First-principles data

melt-quenched amorphous InGaZnO4 (quench rate 3 K/ps), Zn atom (bonded to 4 O at 1.89 to 2.02 Å), quenched, defect-free, sample ID 7
functional: HSE06 on r²SCAN geometries
remark: such values missed their lab check; a learned potential made the glass; the sign means little, as η is near 1
⁶⁷Zn NQCC (C_Q): 20.0 MHz